compound  space group  theory  min. optical phonon freq. at Γ (imag. as negative) [cm-1]
Ti3Zr2Si4  #14  MACE-MPA-0 (machine-learned potential)  134.8